Calculated properties

According to DFT (r2SCAN), BaP2V in P4/nmm, no. 129 has a largest atomic spin magnetic moment of 1.275 μ_B.